With B2GP-PLYP-D3(BJ)//ωB97X-D3(BJ), we obtain for the gas-phase dissociative electron attachment e⁻ + SiHI → SiI⁻ + H (remark: not checked against measurements) a thermodynamic threshold energy at 0 K of 1.51 eV.
With r2SCAN, we obtain for an O atom (bonded to 1 In and 3 Zn; 3.37 Å from the defect) at an O vacancy (charge +2; the missing O was bonded to 1 In and 3 Zn; nearest metals In at 1.6 Å, Zn at 2.5 Å, Zn at 2.5 Å, Zn at 2.7 Å and Ga at 3.0 Å) in amorphous In-Ga-Zn-O (In:Ga:Zn = 1:1:4) (remark: such values missed their lab check; a learned potential made the glass) a nuclear quadrupole coupling constant C_Q of ¹⁷O of 3.51 MHz and a quadrupolar asymmetry of 0.37.
Calculations on the reaction O-H* + HfCp(NMe2)3 → O-Hf(C5H5)(NMe2)2* + HNMe2 (HfCp(NMe2)3 = (cyclopentadienyl)tris(dimethylamido)hafnium) on β-Si3N4(0001) surface with OH and NH densities of 6.0 and 6.0 nm⁻², respectively (1.50 nm² cell, gas at 10 Pa) with transition-state theory on rev-vdW-DF2//r2SCAN+rVV10 (remark: this method missed its lab check on sticking probabilities; an upper limit; no saddle was found; the slab has a lower form) yield a log10 of the net rate per site in s⁻¹ at 150 °C, ignoring competing reactions of 4.1, a log10 of the net rate per site in s⁻¹ at 250 °C, ignoring competing reactions of 4.1, a log10 of the net rate per site in s⁻¹ at 350 °C, ignoring competing reactions of 3.9 and a log10 of the net rate per site in s⁻¹ at 450 °C, ignoring competing reactions of 3.2.
Calculations on the reaction GeH4(g) → GeH3* + H* (dissociative adsorption) at two neighbouring top atoms (bare Si and bare Si) on otherwise H-covered 4H-SiC(0001) (0.98 nm² cell) with ωB97M-V//r2SCAN+rVV10 (remark: not checked against measurements; its electronic state is in doubt; other bonds change too) yield a reaction energy relative to the separated reactants of -2.25 eV.
Calculations on the gas-phase reaction InH3 + H2O → InH2(OH) + H2 with r2SCAN-D4//PBE0-D3(BJ) (remark: not checked against measurements; the barrier from the reactants' complex may be much higher) yield a ΔH‡ (298 K), one step, relative to separated reactants of 27.1 kJ mol⁻¹.
Calculations on the Se_W defect in freestanding single-layer 2H-WSe2 at +4% biaxial strain with r2SCAN+rVV10 (remark: not checked against measurements) yield a formation energy when neutral (from solid Se and bcc W) of 3.63 eV, a neutral defect formation energy (W-rich) of 4.37 eV and a neutral defect formation energy (Se-rich) of 2.15 eV.
With r2SCAN-D4/SMD//B3LYP-D4 with 12 explicit outer waters, we obtain for [Mg(H2O)6]²⁺(aq) + NH2OH(aq) ⇌ [Mg(NH2OH)(H2O)5]²⁺(aq) + H2O (ligand, in any protonation state: hydroxylamine) (remark: the same calculation in ωB97M-V/SMD missed its lab check; the method's mean absolute error on like measurements is 1.9 log units) a log10 K_assoc at T = 25 °C of 0.0.
With RPBE//rev-vdW-DF2, we obtain for O3 on Rh(111) in the presence of preadsorbed EtCp (1.9 ligands/nm²) (1.57 nm² cell) (remark: the same calculation in rev-vdW-DF2 missed its lab check on clean surfaces; includes a transfer of charge that depends on the cell, and is probably overstated; an adsorbed state may be short-lived; only a state on top of the layer, and a chemisorbed one may have been missed; it may split as it lands) an E_ads (negative if bound) of -0.43 eV.
With optB88-vdW//rev-vdW-DF2, we obtain for CCHCC(ads) → CHC(ads) + C2(ads) on Mo(110) (remark: the same calculation in rev-vdW-DF2 missed its lab check) a transition-state energy relative to the adsorbed reactant of 0.34 eV.
Calculations on TaN (P-6m2) (WC-type structure, in biaxial tension in (0001), equal strains in the plane, free along its normal) with r2SCAN yield a lowest phonon frequency at 10% biaxial strain (small-supercell wavevectors, translational modes excluded, negative if imaginary) of 2.18 THz and a lowest phonon frequency at 14% biaxial strain (small-supercell wavevectors, translational modes excluded, negative if imaginary) of 1.52 THz.
Calculations on wurtzite AlN with Sc on 50% of the cation sites, with the dopants filling adjacent basal planes in turn (stress-free, Al24Sc24N48 cell, uniform polarization reversal through the layered hexagonal structure) with r2SCAN+rVV10 yield a spontaneous polarization P_s (half the switched charge along c) of 112.4 μC cm⁻², an average anion displacement relative to the cations of 1.186 Å and an effective charge per anion over the polarisation reversal path of -2.90 e.
With rev-vdW-DF2//r2SCAN+rVV10, we obtain for atomic N adsorbed on bare α-quartz SiO2(0001), closed by siloxane bridges (coverage 0.70 per nm², reacted: NO (with O from the surface, on Si)) (remark: not checked against measurements; other products may be lower) an E_ads for reactive adsorption from the gas phase (negative if exothermic) of -0.79 eV.
Calculations on adsorbed N2H4 on W(110) with rev-vdW-DF2 (remark: this method missed its lab check on binding energies) yield a ΔG_ads (harmonic approximation, 200 °C, 10 Pa) of -0.54 eV, a ΔG_ads (harmonic approximation, 300 °C, 10 Pa) of -0.28 eV and a ΔG_ads (harmonic approximation, 400 °C, 10 Pa) of -0.02 eV.
With ωB97X-D3(BJ), we obtain for gaseous GeCl3(OH)⁻ (doublet, anion of: trichloro(hydroxy)germane) a θ_max(Cl–Ge–O) of 104 °.
Calculations on an O vacancy in a stack of amorphous ZrO2 between TiN(001) electrodes with 5.2 more O per nm² (2.0 Å from the electrode's outer plane at interface 2, at a site bonded to 1 Ti + 2 Zr, 8.6×10¹³ per cm²) with r2SCAN (remark: one site in one model; the defect moves or rebonds away from this site; includes another atom's leaving its site) yield a Bader electrons gained by the electrode from the defect of 1.02 and a d_min(Ti–Zr) across the vacancy of 3.45 Å.
Calculations on the elementary step Al(CH3)2Cl2* + * → Al(CH3)2Cl* + Cl* on θ-CuAl2(001) with Al termination with harmonic transition-state theory on r2SCAN+rVV10//rev-vdW-DF2 (remark: the same calculation in rev-vdW-DF2 missed its lab check on barriers) yield a log10 of the forward rate constant in s⁻¹ at 200 °C of 11.5, a log10 of the forward rate constant in s⁻¹ at 300 °C of 11.7, a log10 of the forward rate constant in s⁻¹ at 400 °C of 11.8 and a lg(k_rev/s⁻¹) at 300 °C, site-normalised, unit coverages of 11.6.
With PBE0-D3(BJ)//ωB97X-D3(BJ), we obtain for the gas-phase dissociative electron attachment e⁻ + MoF3Cl3 → MoF3Cl2⁻ + Cl (remark: not checked against measurements) a thermodynamic threshold energy at 0 K of -1.95 eV.
Calculations on a freestanding 1.24-nm-thick (010)-oriented thin film of titanium disilicide (Fddd, No. 70) (with a the shortest axis and c the longest, 18 atomic layers, both faces Si-terminated and cut 0.72 Å above the next Ti layer, 300 K, current along [10-1]) with r2SCAN (remark: not checked against measurements) yield a ballistic-limit G/W (chemical potential shift Δμ = -0.2 eV) of 8.30 G₀/nm, a ballistic-limit G/W (chemical potential shift Δμ = -0.1 eV) of 7.66 G₀/nm, a ballistic-limit G/W (chemical potential shift Δμ = +0.1 eV) of 7.15 G₀/nm and a ballistic-limit G/W (chemical potential shift Δμ = +0.2 eV) of 6.48 G₀/nm.
With r2SCAN+rVV10//rev-vdW-DF2, we obtain for PF* dissociation to F* and P* on the Co(0001) surface (remark: not checked against measurements) a ΔE_r (each adsorbed species calculated separately) of -0.49 eV.
Calculations on the twin boundary with (321) boundary plane in WSi2 (C11b structure) with r2SCAN yield a radius of the largest sphere that contains no nucleus of 2.30 Å.
Calculations on hafnium-site nickel in baddeleyite-type hafnium oxide (net spin 2 μB at charge -2 and 1 μB at charge -3) with DD-r2SCAN (remark: the host also self-traps holes; such values missed their lab check) yield an E_em for hole capture at q = -3 (vertical, if radiative) of 4.58 eV.
With transition-state theory on ωB97M-V//r2SCAN+rVV10, we obtain for the reaction O-SiMe3* + NH3 → O-H* + SiMe3(NH2) (inhibitor's displacement; following O-H* + SiMe3(NMe2) → O-SiMe3* + HNMe2; the grafted Si is bonded to one O of the surface) on hydroxylated α-Al2O3(0001), with 15.3 bridging OH per nm² (1.37 nm² cell) (remark: not checked against measurements) a common logarithm of the rate constant in s⁻¹ for the adsorbed reactant to cross the barrier at 300 °C of -9.3 and a common logarithm of the rate constant in s⁻¹ for the adsorbed reactant to cross the barrier at 400 °C of -6.2.
With r2SCAN+rVV10, we obtain for Ba-substituted m-phase Hf0.5Zr0.5O2 (P21/c) with a Ba cation fraction of 6.25% and a compensating O-vacancy fraction of 3.12% (stress-free, one quasi-random Hf15Zr15Ba2O62 cell) an average Bader charge per Ba atom of 1.54 e, an average Bader charge per Hf atom of 2.71 e, an average Bader charge per Zr atom of 2.67 e and an average Bader charge per O atom of -1.35 e.
Calculations on C on Si's site next to interstitial N in diamond cubic Si (Fd-3m) (charge 0, spin 1/2, about C1 symmetry, nucleus: Si with 1 N at 1.73 Å, 1 C at 1.91 Å and 1 Si at 2.37 Å, with the most spin) with DD-PBE0 on HSE06 geometries (remark: the isotropic part lacks core polarization) yield an isotropic hyperfine interaction with the ²⁹Si nucleus of -206 MHz and an anisotropic ²⁹Si hyperfine constant b (A∥ = a + 2b) of -44.1 MHz.